Co₄Al₅Si (010) (C2/m), 7.9 Å thick film; PET-OMat-S (machine-learned potential); surface energy 1.76 J/m²
Nb₁₄MoIn (P4/mmm), tantalum dopant on a niobium site (site 2 of 5), site fraction 1/28; PBEsol; substitution energy 0.01 eV
ZrTiSn, (001)-cut slab, roughly 8 angstroms thick, using the ordered phase's crystallographic axes; WC; magnetic moment 0.19 μB per atom
MgPtPdGe (F4̄3m), neutral missing germanium atom, periodic cell with 32 atoms; v2-sregTM; density of states within about 0.4 eV of the Fermi level 0.453 states/eV per atom